Computed values

Crystal	System	Theory	Remark	Interplanar spacing of cation planes 7 and 8, indexed from the surface the polarization points toward [angstrom]
freestanding Hf0.5Zr0.5O2 membrane with (101) faces and 8 cation layers, derived from the polar oIII polymorph (Pca2_1)	polar axis c, Hf and Zr in alternate planes, 1×2 cell, with 1 × (O²⁻ added on the positive face and O²⁻ taken off on the negative face) per 74 Å² cell	r²SCAN+rVV10	not checked against measurements	1.666